Calculated properties

## Zr4Ru2N (Fd-3m), neutral Zr vacancy (6-fold site), 28-atom cell, from the pure elements
MACE-MPA-0 (machine-learned potential) results
formation energy: 3.6 eV

## CuAu-ordered GaP0.5As0.5 (No. 115), neutral missing As atom, periodic cell with 32 atoms
PBEsol results
remark: doubtful
net spin moment of the cell: 0.251 μB
largest spin moment on one atom: 0.015 μB

## Al5W (No. 182), (10-10) surface, 8.5 Å thick film
PBE results
density of states within about 0.2 eV of the Fermi level: 0.505 states/eV per atom

## ZrHf2Y (No. 25)
PBEsol results
density of states within about 0.4 eV of the Fermi level: 0.967 states/eV per atom

## ZnCa2N2 (No. 139), neutral missing Zn atom, 25-atom cell, chemical potentials of the pure elements
PET-OMat-S (machine-learned potential) results
formation energy: 3.6 eV

## AgYCs2F6 (No. 225), (110) surface, 6.6 Å thick film
PBE results
ionization energy: 6.0 eV

## K4AgAuP2 (C2/m)
PET-MAD-S 1.6+D3(BJ) (machine-learned potential) results
bulk modulus: 28 GPa

## GaIn2N3 (No. 36), (100) surface, 5.2 Å thick film
HSE06@PBE results
ionization energy: 5.7 eV